[r2SCAN+U] CuO (C2/m): number of 3d electrons per copper atom in filled states = 9.2, occupied Cu 3d band center relative to the valence band maximum = -4.26 eV, number of 2p electrons per oxygen atom in filled states = 5.2, occupied O 2p band center relative to the valence band maximum = -4.02 eV